r2SCAN run on Zr4Ga2Al9Si (Pmmm) finished: average net Bader charge per Zr atom = 0.96 e, average net Bader charge per Ga atom = -0.76 e, average net Bader charge per Al atom = -0.11 e, average net Bader charge per Si atom = -1.34 e
r2SCAN+rVV10 run on Nb3SI4Cl3 (P3m1) finished: Nb-site V_zz = -9.79 ×10²¹ V/m², EFG asymmetry parameter η at the Nb site = 0.04, size of the Nb NMR quadrupolar coupling C_Q = 75.7 MHz, highest-frequency Nb NQR line = 12.6 MHz, S-site V_zz = -2.82 ×10²¹ V/m², EFG asymmetry parameter η at the S site = 0.00
r2SCAN run on V4Al3 (I4/mmm, No. 139) finished: DOS(E_F) = 0.50 per eV per atom
r2SCAN run on CuMnFe4O8 (F-43m, No. 216) finished: mean-field ordering temperature = 594 K, Weiss temperature = -649 K, spin-wave bandwidth = 141 meV